{"compound": "orthorhombic intermetallic HfZrW₂Ag₂", "space_group": "Imma, orthorhombic", "method": "PET-OMat-S (machine-learned potential)", "V/N [Å^3/atom]": 18.3}
{"compound": "TaPt2Ni", "space_group": "Pmmn", "method": "GGA-PBEsol", "E_f [eV per atom]": -0.69}
{"compound": "tetragonal intermetallic Ti₄Fe₅Al (110) surface", "space_group": "P4/mmm, tetragonal", "system": "6.2 Å film", "method": "r²SCAN", "remark": "doubtful", "DOS near EF (about ±0.2 eV) [states/eV per atom]": 0.798, "spin polarization near the Fermi level [%]": -35.45, "maximum local spin moment [Bohr magnetons]": 2.412}
{"compound": "pseudobrookite-type FeTi₂O₅", "system": "phosphorus at the oxygen position (PO) (next to 1 Fe and 3 Ti), 1 in 30", "method": "HSE", "remark": "doubtful", "calculated largest gap near EF [eV]": 0.923}
{"compound": "tin zinc telluride SnZnTe₂", "system": "sheet", "method": "GGA-PBEsol", "remark": "doubtful", "valence band maximum below the vacuum level [eV]": 5.64}
{"compound": "D019 Ti3In", "space_group": "P63/mmc", "system": "Mn substituting for Ti, 1 in 18", "method": "GGA-PBEsol", "DOS near EF (about ±0.4 eV) [states/eV per atom]": 1.246, "spin polarization near the Fermi level [%]": 3.23, "total spin magnetic moment of the cell [Bohr magnetons]": 1.862, "maximum local spin moment [Bohr magnetons]": 2.690}
{"compound": "hexagonal intermetallic MnCo₃ (11-20) surface", "space_group": "P-6m2, hexagonal", "system": "3.7 Å film", "method": "r²SCAN", "DOS near EF (about ±0.2 eV) [states/eV per atom]": 0.719, "spin polarization near the Fermi level [%]": -57.57, "maximum local spin moment [Bohr magnetons]": 4.125}
{"compound": "orthorhombic vanadium tungsten molybdenum silicide VWMo₂Si₈", "space_group": "Cmm2, orthorhombic", "method": "LDA", "calculated electronic band gap [eV]": 0.00}
{"compound": "tetragonal cesium sodium mercury telluride CsNaHgTe₂ (100) surface", "space_group": "I-4m2, tetragonal", "system": "11.9 Å film", "method": "HISS+SOC", "electron affinity [eV]": 3.32}
{"compound": "orthorhombic intermetallic W₂Mo (001) surface", "space_group": "Cmcm, orthorhombic", "system": "11.1 Å film", "method": "r²SCAN", "work function φ [eV]": 4.68}
{"compound": "tetragonal intermetallic CuIn₅ (100) surface", "space_group": "I4/mcm, tetragonal", "system": "3.5 Å film", "method": "WC", "remark": "doubtful: it includes the strain energy of another functional's geometry", "E_surf [J m⁻²]": 0.69}
{"compound": "indium niobium oxide InNbO₃", "system": "neutral vacant indium site (VIn) in a sheet, 30-atom cell", "method": "r²SCAN", "out-of-plane distance between the outermost atoms [Å]": 5.113, "mean outward relaxation of the nearest neighbours around the defect [Å]": 0.103, "largest displacement magnitude among host-lattice atoms [Å]": 0.430}
{"compound": "hexagonal intermetallic CoNi", "space_group": "P-6m2, hexagonal", "method": "TASK", "calculated electronic band gap [eV]": 0.00}
{"compound": "MgGe2O5", "space_group": "C2/c", "system": "Sb substituting for Ge (4-fold site), 1 in 8", "method": "LDA", "total spin magnetic moment of the cell [Bohr magnetons]": 0.922, "maximum local spin moment [Bohr magnetons]": 0.180}
{"compound": "monoclinic scandium indium gallium nitride ScInGaN₃", "space_group": "Cm, monoclinic", "system": "neutral native gallium interstitial (Gaᵢ), 36-atom cell, from the pure elements", "method": "GGA-PBEsol", "defect formation energy [eV]": 4.16}
{"compound": "orthorhombic CsCNSe (010) surface", "space_group": "Pnma, orthorhombic", "system": "9.5 Å film", "method": "r²SCAN", "E_surf [J m⁻²]": 0.12}
{"compound": "tetragonal intermetallic V₄Fe₅Ga (110) surface", "space_group": "P4/mmm, tetragonal", "system": "6.0 Å film", "method": "MS-PBEl", "remark": "doubtful", "magnetization M [Bohr magnetons per atom]": 0.16}
{"compound": "BaScCuTe2Se", "space_group": "Cmc21", "method": "r²SCAN", "conduction-band effective mass [mₑ]": 0.68}
{"compound": "tetragonal Ga₃Al₂N₂P₃", "space_group": "I-4m2, tetragonal", "system": "neutral gallium antisite on the aluminum site (GaAl), 50-atom cell", "method": "HSE", "calculated largest gap near EF [eV]": 0.722, "calculated occupied-unoccupied gap [eV]": 0.722}
{"compound": "monoclinic strontium scandium silver telluride SrScAgTe₃", "space_group": "P2₁/m, monoclinic", "system": "magnesium at the silver position (MgAg), 1 in 4", "method": "HSE", "calculated largest gap near EF [eV]": 1.185, "calculated occupied-unoccupied gap [eV]": 0.000}
{"compound": "Mg2Rh5NiB2", "space_group": "P4/mbm", "system": "neutral Mg vacancy, 40-atom cell", "method": "HSE", "DOS near EF (about ±0.4 eV) [states/eV per atom]": 0.292, "spin polarization near the Fermi level [%]": -10.72}
{"compound": "orthorhombic intermetallic Cu₃Pt₂Ag₄", "space_group": "Fmm2, orthorhombic", "method": "BEEF-vdW", "DOS near EF (about ±0.4 eV) [states/eV per atom]": 0.352}
{"compound": "rhombohedral intermetallic Ba₆RhPd₂Au", "space_group": "R3, rhombohedral", "system": "neutral native palladium interstitial (Pdᵢ), 30-atom cell", "method": "v2-sregTM", "DOS near EF (about ±0.4 eV) [states/eV per atom]": 0.581}
{"compound": "tetragonal rubidium manganese bromide Rb₃Mn₂Br₇ (100) surface", "space_group": "I4/mmm, tetragonal", "system": "7.9 Å film", "method": "r2SCAN+rVV10", "remark": "not the ground state", "maximum local spin moment [Bohr magnetons]": 4.610}